Simulation summary

amorphous Ga-Zn oxide (Ga:Zn = 2:1), O atom (neighbours Ga at 1.89 Å (which has 5 O), Ga at 1.90 Å (4 O), Zn at 2.02 Å (4 O), Zn at 2.09 Å (4 O); 3.89 Å from the defect) at an O vacancy (charge +2; the missing O was bonded to 2 Ga and 2 Zn; nearest metals Ga at 2.1 Å, Ga at 2.3 Å, Zn at 2.4 Å, Zn at 2.7 Å and Ga at 3.6 Å) / r²SCAN with half a core hole (remark: such values missed their lab check; a learned potential made the glass) / O K-edge XAS onset shift vs. the same atom in the defect-free structure 0.64 eV / shift in the center of gravity of the O K-edge absorption relative to the same atom without the defect 0.18 eV
alpha-cristobalite SiO₂ (101) surface carrying 4.9 × 10¹⁴ single silanols/cm², band of the bend of OH bonded to Hf and Si (the lower in wavenumber of 2 such; one mode per cell) at the reacting site before the step Hf-O-H* + ZnEt2 → Hf-O-ZnEt* + C2H6 (earlier: HfCl4 binds at O-H and loses Cl as HCl, then H2O replaces the grafted group's Cl with OH, releasing HCl (three times)), 1.6 nm² per periodic cell / DFT-PBEsol (remark: such values missed their lab check in r2SCAN+rVV10; less sure, as it couples to atoms that were held) / harmonic vibrational wavenumber ν̃ 546 cm-1
gallium mononitride, Hᵢ-Li_Ga associate, charge +1, spin 1, about Cs symmetry, nucleus: Ga with 4 N at 1.91 to 1.96 Å, 3.84 Å from the atom with the most spin, mean of 2 alike / DFT-HSE06 / ⁶⁹Ga quadrupole coupling constant -13.7 MHz / quadrupole asymmetry parameter 0.17 / spin density integrated over the atom's Voronoi cell 0.000 electrons / s contribution to the site's PAW-sphere spin magnetisation -0.001 electrons / integrated d spin density inside the atomic PAW sphere 0.001 electrons
indium monophosphide, Bi_In defect, charge 0, atom: P with 3 In at 2.54 to 2.55 Å and 1 Bi at 2.75 Å, 2.7 Å from the defect / PBEsol ΔSCF on r²SCAN geometries (remark: such values missed their lab check, which had only other elements; one k-point can split like atoms by about 0.3 eV) / P 2p binding energy shift with respect to the pristine bulk -0.24 eV
SiCl₃–H bond-breaking step SiHCl₃* → SiCl₃* + H* on Si-terminated Mo₃Si(110) with 3.7 PF₃ nm⁻² preadsorbed, slab cell with a surface area of 1.35 nm² / r²SCAN+rVV10//rev-vdW-DF2 (remark: the same calculation in rev-vdW-DF2 missed its lab check on clean surfaces' barriers; any barrier to entering the layer is left out) / saddle-point energy with respect to the gaseous reactant -0.15 eV
aqueous cleavage of the Ge-O bond of Ge(OH)3-OSiH3 (a cluster model of SiGe's oxide) by oxalic acid, with 3 extra explicit water molecules and 1 M etchant, via an associative route / ωB97M-V/SMD//B3LYP-D4 (remark: this method missed its lab check) / gas-phase ΔEel part of the activation Gibbs energy at 25 °C 20.6 kJ/mol / continuum solvation contribution to the Gibbs energy of activation at 25 °C -39.3 kJ/mol / zero-point vibrational energy (ZPVE) contribution to the Gibbs energy of activation at 25 °C 4.3 kJ/mol / thermal contribution to the activation enthalpy (excluding zero-point energy) at 25 °C -4.7 kJ/mol / entropy term (-TΔS) of the free energy barrier at 25 °C 69.5 kJ/mol
hafnium(IV) carbide (No. 225), Pt_Hf defect / DFT-r2SCAN / Bader charge on Pt 0.33 e / local magnetic moment on Pt 0 μB / V_rel -3.2 Å3 / closest Pt-C contact 2.32 angstrom
the transition state of the gas-phase ligand exchange GaH(C2H5)2 + SiH4 → GaH2(C2H5) + SiH3CH2CH3, singlet path / ωB97X-D3(BJ) / Si···C separation in the nascent bond 2.26 angstrom / Mayer bond order (MBO) of the Si–C bond being formed 0.54
cubic yttrium sesquioxide, Hᵢ-Hᵢ associate, charge 0, C1 symmetry, local vibrational mode: the 5th highest of 6, a bend or wag of H across its bond to O / DFT-r2SCAN (remark: the structure may be metastable in r2SCAN) / fraction of the mode's kinetic energy on the defect H atom nearest to O 0.94 / modal KE fraction (O neighbour, 0.98 Å from defect H) 0.02 / displacement angle θ from ⟨110⟩ (defect H nearest O) 21 °
the reaction Hf(MeCp)2(NH3)* → Hf(MeCp)2* + NH3* on Hf/N-terminated HfN(100) / harmonic transition-state theory on rev-vdW-DF2 (remark: this method missed its lab check on barriers; no saddle, as the path falls straight to the products) / log10 of the forward rate constant in s⁻¹ at 200 °C 11.9 / log10 of the forward rate constant in s⁻¹ at 300 °C 12.1 / log10 of the forward rate constant in s⁻¹ at 400 °C 12.2 / log10 kb (s⁻¹ per site, unit coverages) at 300 °C 1.5
amorphous InGaZnO4 with 6.9 OH per nm², band of the bend of OH bonded to Ga (the higher in wavenumber of 2 such; one mode per cell) at the reacting site before the step O-H* + SiMe3(NMe2) → O-SiMe3* + HNMe2, 1.2 nm² cell / rev-vdW-DF2 (remark: not checked against measurements; one small patch, and a learned potential made the glass) / infrared intensity per cell for polarization perpendicular to the surface 13 km/mol
elemental silicon, Nᵢ-Bi_Si associate, overall spin moment 0 μB when the defect charge is +2, 1 μB when it is +1 / DFT-r2SCAN (remark: one charge would lose its carrier to a band; this method missed its lab check) / (2+/1+) CTL above the VBM -0.09 eV / (2+/1+) CTL below the CBM 0.87 eV
ZrS₂ monolayer on a polar CuGaP₂Se₆ monolayer, ZrS₂ on the polar layer's Cu-free face, √3×√3 on 1×1 cells twisted by 30°, polar layer strained to fit with its dipole pointing away from the interface / HSE06 on r²SCAN+rVV10 geometries (remark: not checked against measurements) / valence band offset (VBO) of ZrS₂ measured upward from the polar layer's valence band edge -0.661 eV / ZrS₂ VBM with respect to the vacuum level below the polar layer -6.736 eV / conduction-band offset (CBO) of ZrS₂ with respect to the polar layer -0.463 eV / conduction band minimum of ZrS₂ relative to the vacuum level below the polar layer -4.706 eV
o-hafnium(IV) oxide (No. 29), V_O-Y_Hf associate, charge +2, spin 1/2, on the O site with 3 Hf at a mean 2.10 Å, about C1 symmetry, nucleus: Hf with 7 O at 2.01 to 2.25 Å, 3.09 Å from the atom with the most spin / DFT-HSE06 (remark: the electron may be partly the host's own; the isotropic part lacks core polarization) / isotropic hyperfine coupling constant of ¹⁷⁷Hf -6.55 MHz / axial part (A∥ − A_iso)/2 of the ¹⁷⁷Hf hyperfine tensor -0.17 MHz
cubic diamond (carbon), Se_C defect, overall spin moment 1 μB when the defect charge is +1, 0 μB when it is 0 / HISS (remark: this method missed its lab check) / (1+/0) CTL above the VBM 4.47 eV / (1+/0) CTL below the CBM 1.55 eV
tetragonal SrTiO₃(001) (SrO termination), clean at the outset, carrying 9.9 adsorbed HCl per nm², 1.21 nm² slab cell / rev-vdW-DF2//r²SCAN+rVV10 (remark: a rebuilt layer, which a real surface needn't reach) / shift of the vacuum level from the unmodified surface, relative to the potential deep in the slab 4.14 eV